With DFT (PBEsol), we obtain for W2FeB2 in P4/mbm (+0.5% uniaxial strain along [001]) a mean transverse strain of -0.174 %.
Calculations on Al1 Co2 Ga1 Pd2 Ti2 in P-4m2, no. 115 (using the Mn2Co2Pd2GaAl cell parameters) with r2SCAN meta-GGA yield a calculated band gap of 0.00 eV.
Calculations on magnesium metaborate (MgB2O4) in I4/m, no. 87 with HSE06 hybrid DFT yield a volume of 9.7 Å³/atom.
With DFT-LDA, we obtain for alpha-Sr2VO4 (-1% (100) biaxial strain) a density of states within about 0.2 eV of the Fermi level of 0.335 states/eV per atom, a spin polarisation near the Fermi level of 80.17 % and a largest spin moment on one atom of 0.660 μB.
Calculations on Ag1 Ga1 P2 Se6 in P-31c, no. 163 with r2SCAN+D3(BJ) yield a calculated smallest direct gap of 0.893 eV. Measurements on Ag1 Ga1 P2 Se6 (α, orthorhombic, Pbca) find a band gap of 2.6 eV.
With MACE-MPA-0 (machine-learned potential), we obtain for As1 Mg1 P1 Pd5 Y1 in P4mm, no. 99 an energy of formation of -0.79 eV/atom.
With PET-MAD-S 1.6 (machine-learned potential), we obtain for Ga2 In3 P1 Sb4 in Imm2, no. 44 a bulk modulus of 49 GPa.
Calculations on BaSrSTe in R3m with MS1 yield an energy of formation of -2.07 eV/atom.
Calculations on Ag1 Hg1 In1 Te3 in P1, no. 1 (ordered, space group Cm, 71% unlike pairs) with DFT (PBEsol) yield a volume of 33.6 Å³/atom.
Calculations on perovskite-type rubidium tantalate (using the KTaO3 cell parameters) with DFT (PBEsol) (remark: doubtful) yield a hole mass (harmonic mean over directions) of 1.375 m_e.
Calculations on Cd1 Mg2 O6 Sn3 in Cm, no. 8 (shear strain of +2.25% between the [100] and [010] directions) with HSE06+D3 yield a mean distance to the nearest neighbour of 2.055 Å, a shortest distance from Sn to its first shell of neighbours of 2.086 Å and a longest distance from Sn to its first shell of neighbours of 2.200 Å.
With r2SCAN meta-GGA, we obtain for PbSrPBr in R3m (on the lattice of BaSrPBr) a mean distance to the nearest neighbour of 3.058 Å and a mean distance from the Pb site to its 6 nearest neighbours of 3.434 Å.
With DFT (PBEsol), we obtain for AgFeS2 in I-4 an energy of formation of -0.27 eV/atom.
With CAM-B3LYP, we obtain for Cd2 Mn2 S1 Se3 in P1, no. 1 (uniaxially strained by +2.4% along [001]) a net moment of 0.00 μB/atom.
With DFT (PBEsol), we obtain for Ba5Bi2OSe in P4/mmm a mean electron mass of 0.19 m_e.
With MACE-MPA-0 (machine-learned potential), we obtain for Ag2 Cs1 P1 in I4_1/amd, no. 141 (remark: doubtful: it relaxed to a cell whose proportions differ from the given one's by over 8%) an energy of formation of -0.16 eV/atom.
With PET-OMat-S (machine-learned potential), we obtain for Li4 Mn1 O12 P3 V1 in P1, no. 1 a bulk modulus of 81 GPa.
Calculations on zinc metasilicate (ZnSiO3) in Ibam, no. 72 (uniaxially strained by +2% along [001]) with DFT (PBEsol) yield a calculated band gap of 3.38 eV.
With DFT (PBEsol), we obtain for Mn1 Sc1 Si1 in Pnma, no. 62 an energy of formation of -0.65 eV/atom.
With PET-MAD-S 1.6 (machine-learned potential), we obtain for BaLi2Si in P63/mmc an energy of formation of -0.30 eV/atom.
Calculations on Ag2 Ge1 Mg1 Se4 in P1, no. 1 with PET-MAD-S 1.6 (machine-learned potential) yield a shear modulus (Hill average) of 13.31 GPa, a Young's modulus (Hill average) of 36.47 GPa, a highest zone-centre vibration of the computed cell of 288.4 cm⁻¹, an energy relative to the I-4 order of 19.63 meV/atom, a Poisson's ratio (Hill average) of 0.370 and a longitudinal speed of sound in a polycrystal of 3.579 km/s.
Calculations on I6 Mg1 Sr2 in C2/m, no. 12 with DFT-LDA yield a hole mass (harmonic mean over directions) of 0.757 m_e.
With HSE06 hybrid DFT, we obtain for Ag1 Au3 In3 Sb2 in I-4m2, no. 119 (-2% (110) biaxial strain) a calculated band gap of 0.00 eV.
With PET-OMat-S (machine-learned potential), we obtain for V5 W2 in I4/mmm, no. 139 an elastic constant C44 of 10.59 GPa and a Poisson's ratio (Hill average) of 0.428.